First-principles data

Task: estimate the r²SCAN result for K2ZnSiTe4 in C222.
Answer: crystallographic density Dx 4.36 g/cm³, energy above the convex hull of competing phases 62 meV per atom and cohesive energy 2.80 eV per atom

Q: What does r²SCAN give for Be₂SrK₂F₈ in R3̄m, No. 166?
A: The crystallographic density Dx is 3.28 g/cm³, the energy above the convex hull of competing phases is -3 meV per atom and the cohesive energy is 5.00 eV per atom.